First-principles data

Compound, Space group, Functional, Magnetic moment [Bohr magnetons per atom]
VCr2Rh9, P4/mmm, DFT-r2SCAN, 0.00